At the HSE06 on r2SCAN geometries level, a Zn atom (bonded to 4 O; 2.73 Å from the defect) at interstitial H (charge +1; as a hydroxyl; nearest metals Ga at 2.4 Å, In at 2.6 Å, In at 2.6 Å, Zn at 2.7 Å and Zn at 2.9 Å) in In-Ga-Zn oxide (amorphous, 1:3:6 metal atomic ratio) (remark: such values missed their lab check; a learned potential made the glass) shows a quadrupole coupling C_Q of ⁶⁷Zn of -19.9 MHz.

According to r²SCAN, a Zn atom (bonded to 4 O; 4.00 Å from the defect) at interstitial H (charge -1; as H on metal; nearest metals In at 1.7 Å, Ga at 2.6 Å, Zn at 2.7 Å, Ga at 2.8 Å and Zn at 3.1 Å) in amorphous In-Ga-Zn oxide (In:Ga:Zn = 2:1:3) (remark: such values missed their lab check; a learned potential made the glass; usually not the lowest form at this charge; includes a lasting rearrangement of the glass) has a quadrupole coupling C_Q of ⁶⁷Zn of 6.5 MHz and a field-gradient asymmetry η of 0.88.

At the r²SCAN level, a Zn atom (bonded to 4 O at 1.89 to 1.99 Å) in In-Ga-Zn oxide (amorphous, 2:2:1 metal atomic ratio) (defect-free, quenched sample 6) (remark: such values missed their lab check; a learned potential made the glass; the sign means little, as η is near 1) shows a quadrupole coupling C_Q of ⁶⁷Zn of 11.9 MHz and a field-gradient asymmetry η of 0.91.

According to LAK on r2SCAN geometries, a Zn atom (bonded to 4 O at 1.91 to 2.03 Å) in underdense amorphous InGaZnO4 of density 5.53 g/cm³ (defect-free, quenched sample 7) (remark: such values missed their lab check; a learned potential made the glass; the sign means little, as η is near 1) has a quadrupole coupling C_Q of ⁶⁷Zn of 22.0 MHz.

According to LAK on r2SCAN geometries, a Zn atom (bonded to 3 O; to 4 O without the defect; 2.56 Å from the defect) at an O vacancy (charge 0; the missing O was bonded to 1 In and 3 Zn; nearest metals In at 1.9 Å, Zn at 2.0 Å, Zn at 2.5 Å, Zn at 2.6 Å and Zn at 3.3 Å) in amorphous In-Zn-O with In:Zn = 1:2 (remark: such values missed their lab check; a learned potential made the glass; the structure isn't a minimum in HSE06; includes a lasting rearrangement of the glass) has a quadrupole coupling C_Q of ⁶⁷Zn of 56.7 MHz.

According to r²SCAN, a Zn atom (bonded to 5 O at 2.03 to 2.16 Å) in amorphous In-Zn-O with In:Zn = 5:1 (defect-free, quenched sample 2) (remark: such values missed their lab check; a learned potential made the glass) has a quadrupole coupling C_Q of ⁶⁷Zn of 22.3 MHz and a field-gradient asymmetry η of 0.43.

According to r²SCAN, a Zn atom (bonded to 3 O and 1 H; to 4 O without the defect; 1.76 Å from the defect) at interstitial H (charge -1; as H on metal; nearest metals Zn at 1.7 Å, Zn at 1.8 Å, Zn at 2.6 Å, Zn at 3.3 Å and Zn at 3.3 Å) in amorphous Ga-Zn oxide (Ga:Zn = 1:5) (remark: such values missed their lab check; a learned potential made the glass; usually not the lowest form at this charge) has a quadrupole coupling C_Q of ⁶⁷Zn of -22.3 MHz and a field-gradient asymmetry η of 0.46.

At the HSE06 on r2SCAN geometries level, a Zn atom (bonded to 3 O and 1 H; to 4 O without the defect; 1.75 Å from the defect) at an O vacancy holding one H (charge +1; as H on metal; the missing O was bonded to 2 Ga and 2 Zn; nearest metals Zn at 1.6 Å, Zn at 1.9 Å, Ga at 3.1 Å, Zn at 3.1 Å and Ga at 3.2 Å) in amorphous Ga-Zn-O with Ga:Zn = 1:1 (remark: such values missed their lab check; a learned potential made the glass; includes a lasting rearrangement of the glass) shows a quadrupole coupling C_Q of ⁶⁷Zn of 8.3 MHz.

At the r²SCAN level, a Zn atom (bonded to 4 O; 3.08 Å from the defect) at an O vacancy holding one H (charge +1; as H on metal; the missing O was bonded to 3 In and 1 Zn; nearest metals Zn at 2.0 Å, In at 2.1 Å, In at 2.2 Å, In at 2.7 Å and Zn at 2.8 Å) in amorphous In-Zn-O with In:Zn = 1:3 (remark: such values missed their lab check; a learned potential made the glass; the sign means little, as η is near 1) shows a quadrupole coupling C_Q of ⁶⁷Zn of 14.1 MHz and a field-gradient asymmetry η of 1.

According to HSE06 on r2SCAN geometries, a Zn atom (bonded to 4 O; 3.30 Å from the defect) at interstitial H (charge +1; as a hydroxyl; nearest metals Zn at 2.2 Å, Zn at 2.3 Å, Zn at 2.4 Å, In at 2.8 Å and In at 2.9 Å) in In-Ga-Zn oxide (amorphous, 5:1:6 metal atomic ratio) (remark: such values missed their lab check; a learned potential made the glass) has a quadrupole coupling C_Q of ⁶⁷Zn of 12.7 MHz.

At the HSE06 on r2SCAN geometries level, a Zn atom (bonded to 4 O; 3.92 Å from the defect) at an O vacancy holding one H (charge +1; as H on metal; the missing O was bonded to 1 In, 1 Ga and 1 Zn; nearest metals Ga at 1.6 Å, In at 2.1 Å, Zn at 2.4 Å, Zn at 3.2 Å and Zn at 3.3 Å) in In-Ga-Zn oxide (amorphous, 1:1:2 metal atomic ratio) (remark: such values missed their lab check; a learned potential made the glass; the sign means little, as η is near 1) shows a quadrupole coupling C_Q of ⁶⁷Zn of -10.9 MHz.

At the r²SCAN level, a Zn atom (bonded to 5 O; to 4 O without the defect; 3.84 Å from the defect) at an O vacancy (charge 0; the missing O was bonded to 1 In, 1 Ga and 1 Zn; nearest metals Ga at 1.4 Å, Zn at 1.5 Å, In at 2.8 Å, Ga at 3.3 Å and Zn at 3.5 Å) in amorphous In-Ga-Zn oxide (In:Ga:Zn = 1:1:4) (remark: such values missed their lab check; a learned potential made the glass) shows a quadrupole coupling C_Q of ⁶⁷Zn of 15.0 MHz and a field-gradient asymmetry η of 0.61.

At the r²SCAN level, a Zn atom (bonded to 4 O; 2.90 Å from the defect) at interstitial H (charge +1; as a hydroxyl; nearest metals Zn at 2.5 Å, Zn at 2.5 Å, Zn at 2.5 Å, Zn at 2.6 Å and Zn at 2.7 Å) in amorphous In-Zn-O with In:Zn = 1:5 (remark: such values missed their lab check; a learned potential made the glass; the sign means little, as η is near 1) shows a quadrupole coupling C_Q of ⁶⁷Zn of -17.7 MHz and a field-gradient asymmetry η of 0.98.

At the r²SCAN level, a Zn atom (bonded to 4 O; 2.45 Å from the defect) at interstitial H (charge -1; as a hydroxyl; nearest metals Zn at 2.3 Å, Zn at 2.5 Å, In at 2.8 Å, In at 2.8 Å and Zn at 2.9 Å) in In-Ga-Zn oxide (amorphous, 3:1:2 metal atomic ratio) (remark: such values missed their lab check; a learned potential made the glass; it may ionize in a larger cell; metals trap two of the electrons, and in HSE06 such forms are almost never as stable as charge +1) shows a quadrupole coupling C_Q of ⁶⁷Zn of -23.4 MHz and a field-gradient asymmetry η of 0.81.

At the r²SCAN level, a Zn atom (bonded to 4 O; 3.52 Å from the defect) at an O vacancy holding one H (charge -1; as H on metal; the missing O was bonded to 1 In and 2 Ga; nearest metals Ga at 2.0 Å, In at 2.1 Å, Ga at 2.2 Å, Ga at 2.6 Å and Ga at 3.4 Å) in In-Ga-Zn oxide (amorphous, 2:3:1 metal atomic ratio) (remark: such values missed their lab check; a learned potential made the glass; it may ionize in a larger cell; metals trap two of the electrons, and in HSE06 such forms are almost never as stable as charge +1) shows a quadrupole coupling C_Q of ⁶⁷Zn of -33.0 MHz and a field-gradient asymmetry η of 0.62.

At the HSE06 on r2SCAN geometries level, a Zn atom (neighbours O at 1.98, 2.00 and 2.01 Å; H at 1.64 Å; nearest metal Zn at 2.96 Å; 1.64 Å from the defect) at interstitial H (charge -1; as H on metal; nearest metals Zn at 1.6 Å, In at 2.0 Å, In at 2.4 Å, Zn at 2.8 Å and Ga at 3.7 Å) in amorphous In-Ga-Zn oxide (In:Ga:Zn = 2:1:1) (remark: such values missed their lab check; a learned potential made the glass; usually not the lowest form at this charge; includes a lasting rearrangement of the glass) shows a quadrupole coupling C_Q of ⁶⁷Zn of 13.1 MHz and a field-gradient asymmetry η of 0.29.